Computed values

r2SCAN run on Y3Co3Si7 (Amm2, No. 38) finished: elastic constant (C44) = 64.4 GPa, elastic constant (C55) = 57.2 GPa, elastic constant (C66) = 63.1 GPa
HSE06 run on CuGa2Cl8 (copper(II) tetrachlorogallate) (P2_1/c, No. 14) finished: calculated least direct gap = 3.04 eV